First-principles data

Compound & Space group & experiment & Functional & Result \\
\hline
thallium iron selenide (TlFeSe$_{2}$) & #12 & band gap 0.68 eV (electrical conductivity vs temperature) & HSE & theoretical band gap 1.67 eV \\
potassium chromium molybdenum sulfide (KCrMoS$_{4}$) & #6 & - & HSE & theoretical minimum direct energy gap 0.37 eV \\
NaNbO$_{2}$(OH)$_{2}$ & #7 & - & GGA-PBEsol & net magnetic moment μ 0.00 μB per atom \\
L21 Cu$_{2}$ZnAl & #225 & - & linear response in PBEsol & electron-phonon coupling strength 0.27 \\
barium silver arsenide (BaAg$_{2}$As$_{2}$) & #139 & - & r²SCAN+rVV10 & mass density 7.23 g/cm^3; formation energy with respect to competing phases 15 meV/atom; cohesion energy 3.52 eV atom⁻¹; DOS(E$_{F}$) 0.33 per eV per atom \\
CsSbN$_{2}$ & #15 & - & HSE & theoretical band gap 2.58 eV \\
Ca$_{3}$Ru(CN)$_{4}$ & #2 & - & DFT-LDA & mass density 3.16 g/cm^3 \\
NaCa$_{2}$SiN$_{3}$ & #12 & - & r²SCAN & net magnetic moment μ 0.00 μB per atom \\
thallium indium iodide (TlInI$_{2}$) & #38 & - & HSE06+D3 & atomic volume 36.0 Å³/atom \\
PI$_{3}$ & #185 & - & r²SCAN+rVV10, at 0 K, by one route & spontaneous polarisation 51.5 μC cm⁻² \\
CaB$_{3}$C$_{3}$ & #189 & - & r²SCAN+rVV10 & width of the transparency window above the lowest plasmon 0.28 eV; width of the hyperbolic energy window 1.66 eV; CIE 1976 a,b chroma 23; lightness L* 49; color coordinate a* 7; yellowness (b*) -22 \\
lithium palladium hydride (Li$_{2}$PdH$_{4}$) & #139 & - & Boltzmann transport with scattering in proportion to the density of states (r²SCAN's bands fitted to HSE06's, with spin-orbit coupling) & Seebeck coefficient at 600 K and a hole concentration of 10²¹ cm⁻³ with a scattering rate proportional to the density of states 118 μV K⁻¹ \\